Simulation summary

Crystal  System  Method  Remark  Result
AlN(0001), with three F for every four top Al atoms  etch step *AlF2 + *N + HF(g) + H2O(g) → *AlF2-F + *N-H + H2O(g) (HF splitting its H-F bond over AlF2 and N, with H2O as the proton's relay), 1.00 nm² cell  r2SCAN+rVV10  other bonds change too; the polar slab has an unscreened field; the product isn't quite the equation's  ZPE contribution to the overall reaction energy (reactants and products both separated) 0.14 eV
uncovered monoclinic HfO2 (-111)  etch step F2(g) → F (on 1 Hf) + F (on 2 Hf), with the surface's O-Hf and O-O formed, and Hf-O parted (F2 breaking its F-F bond), surface unit cell of 1.31 nm²  r2SCAN+rVV10  other bonds change too  reaction ZPE change, ΔZPE_rxn (product minus separated reactants) 0.04 eV
ScF3(100) (5-fold-coordinated site)  ligand transfer F* + Zn(CH3)2 → CH3* + ZnF(CH3), which hands CH3 to a top Sc atom (originally bonded to 5 F), surface unit cell of 1.62 nm²  r2SCAN+rVV10  the product has a lower form  zero-point contribution to the reaction energy with reactants and products both at infinite separation -0.04 eV
α-cristobalite SiO2(101) surface with 4.9 single silanol groups/nm²  reaction O-Ga(NMe2)2* + NH3 → O-Ga(NH2)(NMe2)* + HNMe2 (co-reactant's ligand exchange; following O-H* + Ga(NMe2)3 → O-Ga(NMe2)2* + HNMe2; the grafted Ga is bonded to one O and one OH of the surface), 1.63 nm² surface cell  r2SCAN+rVV10  -  zero-point contribution to the reaction energy, with reactants and products each at infinite separation 0.04 eV
hydrogenated a-Si containing 10 atomic percent hydrogen (represented by H12Si108)  reaction Si-Si + CH3OH → Si-OCH3 + H-Si of one molecule with one Si-Si bond, at one representative 2.38 Å bond, attacked Si coordinated to 4 Si, leaving Si coordinated to 4 Si at 96°, 110° and 131° to that bond  r2SCAN+rVV10  a learned potential made the glass; some cells of the glass have a lower form; the search may have missed a lower form  ΔZPE of reaction (vs. free molecule + bare glass) -0.05 eV
InF3 (01-12) surface  ligand transfer F* + SiCl4 → Cl* + SiFCl3, which hands Cl to a top In atom (originally bonded to 6 F; already with 2 Cl in place of as many F), surface unit cell of 1.17 nm²  r2SCAN+rVV10  other bonds change too  zero-point contribution to the reaction energy with reactants and products both at infinite separation 0.00 eV
otherwise passivated Si(110):H surface  reaction GeCl3* + H* → GeCl2* + HCl(g) (elimination from an adsorbed fragment; the group's Cl leaves with the other site's H) at two bonded surface atoms (Si-GeCl3 and Si-H), 1.25 nm² surface cell  r2SCAN+rVV10  -  zero-point energy correction to ΔE, products separated -0.07 eV
otherwise adsorbate-free Si0.5Ge0.5(001) 2×1 surface, epitaxially strained to Si (−2.0%)  reaction In(CH3)2* → InCH3* + CH3* (decomposition of an adsorbed fragment; the group's CH3 moves to a surface Si atom that is three or more bonds from its site, and its In atom bonds to a surface Si atom that is two bonds from its site) at the two atoms of one dimer (Si-In(CH3)2 and Si-CH3), surface cell area 2.36 nm²  r2SCAN+rVV10  a state with two lone dangling bonds may have a lower, spin-polarized form; one random arrangement of the alloy; the initial surface has a lower form  zero-point correction to ΔE_rxn 0.05 eV